With hybrid DFT (HSE06), we obtain for a nearest-neighbor O_C–C_Si pair in 4H-carborundum (in its lowest form at each charge) (remark: not checked against measurements) a minimum principal component of the elastic dipole tensor for q = 0 (positive = expansive) of -20.3 eV, a second-largest principal component of the elastic dipole tensor for charge state 0 (positive if the defect expands the lattice) of -18.9 eV and an elastic dipole tensor, max. principal value (q = 0, > 0 for expansion) of 5.3 eV.